* beta1-NiZn [P4/mmm]: r2SCAN room-temperature resistivity 3.9 μΩ·cm
* face-centered cubic platinum, under 3 GPa: r2SCAN room-temperature resistivity 9.7 μΩ·cm [experiment: Pt (Fm-3m) at ambient pressure: resistivity = 10.6 μΩ cm (wire)]